With r2SCAN on r2SCAN+rVV10 geometries, we obtain for an N atom (bonded to 2 C and Hf) of intact adsorbed HfCp(NMe2)3 on bare (111)-oriented iridium surface (adsorbed at a surface density of 0.98 × 10¹⁴ per cm²) (remark: partly dissociated, with a bond stretched by over 18%; the hole is probably overscreened in this small cell; a charge-transfer final state, so the main line may lie higher) a Bader charge of N with the core hole (hole charge included) of -1.19 e and a ΔN$_{Bader}$ of the adsorbate (core-hole state minus ground state, overestimates charge transfer) of 0.82.
Calculations on a Co interstitial (Co$_{\mathrm{i}}$) in orthorhombic rhodium silicide (RhSi) in Pnma, no. 62 with optB86b-vdW on r2SCAN geometries (remark: not checked against measurements) yield a solution energy of Co relative to bulk Co of 1.50 eV.
With r²SCAN, we obtain for a Ga vacancy near the interface of an Al$_2$SiO$_5$ layer on a GaN(0001) substrate (interface 1: Ga-polar GaN(0001) against Al$_2$SiO$_5$, site 6.1 Å into GaN with 4 N neighbours) (remark: one site in one model; the defect moves or rebonds away from this site; not converged with the cell's size; a broken-symmetry spin state; the same calculation in HSE06 missed its lab check) an effective Hubbard correlation energy U of the defect at charge +2 of -0.47 eV.
Calculations on the reaction Sc* + 3 F* + N2H4(g) → Sc vacancy + ScF3(N2H4)(g) at a top Sc atom (originally bonded to 5 F) on 5-fold site on the ScF$_3$(100) surface (lateral cell area of 1.62 nm²) with rev-vdW-DF2//r2SCAN+rVV10 (remark: not checked against measurements; includes a rearrangement of the surface; the vacancy's form may be peculiar to r2SCAN+rVV10) yield an overall reaction energy per atom removed of 3.59 eV.
With r2SCAN+rVV10//rev-vdW-DF2, we obtain for the reaction MoCp2Cl2* + Al* → MoCp2Cl* + AlCl* on Mo(110) precovered with 14.3 Al per nm² (simulation cell of 1.75 nm² in the surface plane) (remark: the same calculation in rev-vdW-DF2 missed its lab check on clean surfaces' barriers; the barrier may be too high, as the path starts above the reactants' lowest state; a lower path, on which other bonds change too, may exist) a barrier height from the separately adsorbed reactants of 0.74 eV.
With r²SCAN, we obtain for the F-Ti pair (FO–TiHf) in tetragonal hafnium silicate (HfSiO$_4$) in I4$_1$/amd, no. 141 (net charge +1 e) (remark: such values missed their lab check, which had only other elements; the frozen core may make Hf's shifts 10 to 20% too large) an initial-state Hf 4f core-level binding energy shift relative to the pristine crystal for an atom 2.9 Å from the defect center of 0.55 eV.
With B2GP-PLYP-D3(BJ)//ωB97X-D3(BJ), we obtain for the gas-phase ion-pair formation e⁻ + Co(CO)2(NO)(SMe2) → Co(CO)(NO)(SMe2)⁻ + CO⁺ + e⁻ (remark: not checked against measurements) a thermochemical threshold at 0 K of 15.01 eV.
Calculations on one CO2 molecule in amorphous As2Se3 (at one cell's lowest site, centred 2.81 Å from the nearest atom of the undisturbed glass, closest contact O to As 3.11 Å, at rest) with r2SCAN+rVV10 (remark: a learned potential made the glass) yield a highest harmonic normal-mode frequency of the gas species with the glass network fixed of 2390 cm-1, a rigid-host harmonic frequency ω of guest mode 2 (in descending order of frequency) of 1340 cm-1, a 3rd highest harmonic normal-mode frequency of the gas species with the glass network fixed of 600 cm-1, a harmonic vibrational frequency of the guest's 4th highest mode with the glass atoms frozen of 570 cm-1, a harmonic vibrational frequency of the guest's 5th highest mode with the glass atoms frozen of 150 cm-1 and a harmonic vibrational frequency of the guest's 6th highest mode with the glass atoms frozen of 140 cm-1.
With PBE0-D3(BJ)//ωB97X-D3(BJ), we obtain for the pre-reaction complex of the gas-phase protolysis IrCl₃ + HCOOH → Ir(HCOO)Cl₂ + HCl (triplet) (remark: not checked against measurements; strong spin-orbit coupling is left out) a ΔH(298 K) relative to separated reactants of -115.6 kJ/mol.
Calculations on the C-H pair (C$_{\mathrm{i}}$–H$_{\mathrm{i}}$) in 4H-silicon carbide in P6$_3$mc, no. 186 (total spin moment of 0 μB in the +1 charge state and 1 μB in the 0 charge state) with r²SCAN (remark: such values missed their lab check) yield a luminescence band width at 0 K for capture of an electron by the defect with charge +1 of 0.46 eV.
With r2SCAN+rVV10, we obtain for a free-standing (101) slab of polar orthorhombic (Pca21) Hf$_{0.5}$Zr$_{0.5}$O$_2$ with 8 cation layers (polar c axis, alternating Hf and Zr planes, under -3% biaxial strain, clean surfaces) (remark: not checked against measurements; it may have no barrier to the lower form; only metastable) a layer-averaged bond length for cation layer 1 (layer 1 at the positive polar face) of 2.031 Å, a layer-averaged bond length for cation layer 2 (layer 1 at the positive polar face) of 2.126 Å, a layer-averaged bond length for cation layer 3 (layer 1 at the positive polar face) of 2.097 Å, a layer-averaged bond length for cation layer 4 (layer 1 at the positive polar face) of 2.116 Å, a layer-averaged bond length for cation layer 5 (layer 1 at the positive polar face) of 2.108 Å and a layer-averaged bond length for cation layer 6 (layer 1 at the positive polar face) of 2.105 Å.
Calculations on HF-mediated Si–N bond cleavage in the SiF$_3$-NHSiH$_3$ cluster model of SiN_x in water (no further explicit waters, etchant at 1 mol/L, associative path) with ωB97M-V/SMD//B3LYP-D4 (remark: this method missed its lab check; no saddle was found, so a constrained structure stands in for it) yield a ΔE$_{elec}$ of the Si–N bond-breaking transition state TS2 vs. separated reactants of -46.0 kJ/mol.
Calculations on V_O–H complex near the a-Al$_2$O$_3$/a-SiO$_2$ interface (at a depth of 2.6 Å in amorphous Al$_2$O$_3$ from interface 1) with r²SCAN (remark: one site in one model; the passivant doesn't stay bonded at the defect; includes a wider rearrangement of the stack; its depth differs with its charge; the same calculation in HSE06 missed its lab check) yield a defect level (+3/+1) above E$_V$ of a-Al$_2$O$_3$ of 1.74 eV.
Calculations on an In atom (bonded to 5 O at 2.06 to 2.31 Å) (the lower in coupling of 2 such) in amorphous In-Ga-Zn oxide (In:Ga:Zn = 4:1:1) (defect-free, quenched sample 5) with HSE06 on r2SCAN geometries (remark: such values missed their lab check, which had only other elements; a learned potential made the glass) yield a C_Q(¹¹⁵In) of -238 MHz.
Calculations on a freestanding 0.59-nm-diameter nanowire oriented along the [2$\bar{1}$$\bar{1}$0] direction of hexagonal niobium disilicide (NbSi$_2$) in P6$_2$22, no. 180 (9 atoms per unit cell, composition Nb$_3$Si$_6$, T = 300 K, transport along the wire axis) with r²SCAN (remark: not checked against measurements; partly reconstructed from the ideal cut; magnetic here, unlike the bulk, perhaps spuriously; functionals differ widely on its moments; another spin state competes) yield a Sharvin conductance of 2.09 G₀, a specific ballistic conductance G$_b$/A of 0.590 ×10¹⁵ S/m², a (G$_{bal}$/A)/(G$_{bal}$/A)_bulk of 1.65, a σ/σ$_{bulk}$ (same constant τ) of 1.82 and a relative contribution of the majority spin channel to the total ballistic conductance of 51 %.
Calculations on a shorted capacitor of wurtzite Al0.67Sc0.33N (0001) between Ru(0001) electrodes (8 cation planes thick, ordered alloy with zigzag chains of the rarer cation, hcp Ru strained to fit the film, abrupt single-domain model, with 1 N added for each outermost cation at its top interface, at the top electrode) with TASK on r2SCAN+rVV10 geometries (remark: the same calculation in r2SCAN+rVV10 missed its lab check; includes any change in the interface's bonding) yield a switching-induced shift of the electron injection barrier (P away from minus toward the electrode) of 0.61 eV.